{"formula": "w-AlN", "case": "hafnium-oxygen pair (Hf_Al–O_N), charge -1, spin 1/2, about Cs symmetry, nucleus: Al with 4 N at 1.86 to 1.90 Å, 3.32 Å from the atom with the most spin, mean of 2 alike", "xc": "DD-PBE0 on HSE06 geometries", "remark": "the isotropic part lacks core polarization", "isotropic ²⁷Al HFCC [MHz]": 27.4, "²⁷Al dipolar hyperfine coupling b (A∥ = a_iso + 2b) [MHz]": 1.55}
{"formula": "N vacancy with added O near the Si3N4/Si(001) interface", "case": "in the amorphous Si3N4, 0.3 Å away from interface 1", "xc": "r²SCAN", "remark": "one site in one model; the defect moves or rebonds away from this site; includes a wider rearrangement of the stack; its depth differs with its charge; not checked against measurements", "binding energy relative to an isolated O atom with the Fermi level at Si midgap (positive = bound) [eV]": 10.10, "binding energy Eb with respect to a free O atom (EF at the Si CBM, Eb > 0 if bound) [eV]": 9.35}